Relaxed structures from a DFT study of a free-standing 0.58 nm diameter [2-1-10] nanowire of Pt2Al3 (P-3m1); 7 atoms per repeat

They can include metastable forms, forms that only their symmetry keeps from distorting, and reference structures, such as a clean host or a free molecule. Many lattices were held, and may come from another functional.

A wire (4 Al and 3 Pt atoms), relaxed in PBEsol:
7
Lattice="4.2083 0 0 0 16.4 0 0 -8.2 14.2028" pbc="T F F"
Al 0 4.923 5.195
Pt 2.104 4.045 5.972
Al 0 2.688 7.038
Al 2.104 6.263 7.171
Pt 2.104 1.73 7.823
Pt 0 5.118 7.813
Al 2.104 3.932 8.698

A wire (4 Al and 3 Pt atoms, spin-polarized), relaxed in r2SCAN:
7
Lattice="4.2083 0 0 0 16.4 0 0 -8.2 14.2028" pbc="T F F"
Al 0 4.869 5.188
Pt 2.104 4.04 5.98
Al 0 2.712 7.075
Al 2.104 6.247 7.192
Pt 2.104 1.743 7.785
Pt 0 5.143 7.816
Al 2.104 3.946 8.674
